Calculated properties

When the neutral Zr vacancy in F6 Pd1 Zr1 [R-3] (simulation box of 32 atoms) is calculated with PBEsol, the average DOS within approximately ±0.4 eV of the Fermi level is 0.897 states/eV per atom.
When a neutral Ta vacancy in TaNb4Ga3 [C2/c] (32-atom cell) is calculated with HISS, the average DOS within approximately ±0.4 eV of the Fermi level is 0.372 states/eV per atom.
When a substitutional vanadium impurity at the Nb site (site 3 of 3) in C1 Hf1 N2 Nb3 [C2] (sublattice concentration 1/15) is calculated with N12, the average DOS within approximately ±0.4 eV of the Fermi level is 0.433 states/eV per atom.
When a neutral O interstitial defect in Hf1 Mo2 N3 [P6_322] (simulation box of 36 atoms) is calculated with r2SCAN+D3(BJ), the average DOS within approximately ±0.4 eV of the Fermi level is 0.319 states/eV per atom.
We ran HSE06 on the neutral Pt vacancy (site 3 of 4) in Pt4 S1 Se4 Te3 [Pm] (simulation box of 24 atoms) and found that its average DOS within approximately ±0.4 eV of the Fermi level is 0.192 states/eV per atom.
We ran LDA on Co2 Fe2 Mn1 [P3m1] and found that its average DOS within approximately ±0.4 eV of the Fermi level is 1.437 states/eV per atom, its spin polarization P close to the Fermi level is 3.50 % and its highest spin magnetic moment among all atomic sites is 1.180 Bohr magnetons.
When C2 Cr2 N3 Ti3 [R-3m] is calculated with PBEsol, the average DOS within approximately ±0.4 eV of the Fermi level is 0.571 states/eV per atom, the spin polarization P close to the Fermi level is 33.60 % and the highest spin magnetic moment among all atomic sites is 1.502 Bohr magnetons.
When Sn substituting for Si in Ag2GeSiTe4 [Fmm2] (25% Sn) is calculated with HSE06, the average DOS within approximately ±0.4 eV of the Fermi level is 0.190 states/eV per atom.
We ran HISS on the neutral Ti vacancy in Hf1 Si2 Ti2 [P4/mbm] (simulation box of 30 atoms) and found that its average DOS within approximately ±0.4 eV of the Fermi level is 0.488 states/eV per atom.
When the neutral Ti vacancy (site 1 of 4) in Al3 Ti8 [C2/m] (simulation box of 33 atoms) is calculated with r2SCAN+rVV10, the average DOS within approximately ±0.4 eV of the Fermi level is 1.004 states/eV per atom.
We ran BEEF-vdW on N4 Ta2 Ti1 Zr1 [Pmm2] and found that its average DOS within approximately ±0.4 eV of the Fermi level is 0.379 states/eV per atom.
We ran r2SCAN on a substitutional P impurity at the Se site in Cu1 Se3 Te4 Y8 [R-3m] (sublattice concentration 1/6) and found that its average DOS within approximately ±0.4 eV of the Fermi level is 0.451 states/eV per atom.
When Ag1 Bi1 Pd6 [P4/mmm] is calculated with OFR2, the average DOS within approximately ±0.4 eV of the Fermi level is 0.779 states/eV per atom.
We ran r2SCAN on La2Ir3ZnGe4 [C222] and found that its average DOS within approximately ±0.4 eV of the Fermi level is 0.557 states/eV per atom.
We ran r2SCAN on a substitutional Ba impurity at the Sr site in Ga2 Mg1 Pt1 Sr1 [C2] (sublattice concentration 1/5) and found that its average DOS within approximately ±0.4 eV of the Fermi level is 0.465 states/eV per atom.
We ran HSE06 on Al4 Pt1 Ru3 [Pmmm] and found that its average DOS within approximately ±0.4 eV of the Fermi level is 0.284 states/eV per atom.
We ran vdW-DF2 on Ir1 Pt4 [I4/m] and found that its average DOS within approximately ±0.4 eV of the Fermi level is 1.667 states/eV per atom.
We ran LAK on a substitutional Ir impurity at the Hf site in Co2 Hf1 Si2 [I4/mmm] (20% Ir-doped) and found that its average DOS within approximately ±0.4 eV of the Fermi level is 0.463 states/eV per atom.
When a substitutional Au impurity at the Ag site (7-fold site) in Ag8 La1 Te6 [R-3] (sublattice concentration 1/16) is calculated with PBEsol, the average DOS within approximately ±0.4 eV of the Fermi level is 0.355 states/eV per atom.
When Zn substituting for Pd (site 1 of 5) in MgHf3Pd12 [P4/mmm] (1 in 24) is calculated with r2SCAN (remark: doubtful), the average DOS within approximately ±0.4 eV of the Fermi level is 0.131 states/eV per atom.
We ran PBEsol on a substitutional vanadium impurity at the Ti site (site 3 of 4) in Hf1 N8 Ti4 Zr3 [R3m] (8.33% V-doped) and found that its average DOS within approximately ±0.4 eV of the Fermi level is 0.383 states/eV per atom.
When a substitutional Au impurity at the Mo site (11-fold site) in Al8 Mo3 [C2/m] (11.1% Au-doped) is calculated with HSE06, the average DOS within approximately ±0.4 eV of the Fermi level is 0.179 states/eV per atom.
When a neutral N vacancy in Ca9In3N2 [P-3m1] (28-atom cell) is calculated with PBEsol, the average DOS within approximately ±0.4 eV of the Fermi level is 0.829 states/eV per atom.
We ran r2SCAN+rVV10 on Sc3PdNi2 [P4/mmm] and found that its average DOS within approximately ±0.4 eV of the Fermi level is 0.631 states/eV per atom.